r²SCAN predicts that monoclinic tungsten mononitride (Cm, monoclinic) has a d_min(W–any atom) of 2.077 angstrom.